{"formula": "tetragonal Cu12 Zr1", "sg": "No. 139", "xc": "DFT (r2SCAN)", "shortest Cu–Cu bond length [Å]": 2.35, "Zr–Cu nearest-neighbor distance [Å]": 2.94}
{"formula": "PaCCl", "sg": "C2/m", "xc": "r²SCAN+rVV10", "shortest C–C bond length [Å]": 1.42, "Pa–C nearest-neighbor distance [Å]": 2.27, "Pa–Cl nearest-neighbor distance [Å]": 2.83}
{"formula": "monoclinic Mn1 Te4 V1", "sg": "No. 10", "xc": "r²SCAN+rVV10", "Mn–Te nearest-neighbor distance [Å]": 2.68, "V–Te nearest-neighbor distance [Å]": 2.72}
{"formula": "tetragonal Nb1 Ru1", "sg": "No. 123", "xc": "DFT (r2SCAN)", "Nb–Ru nearest-neighbor distance [Å]": 2.74}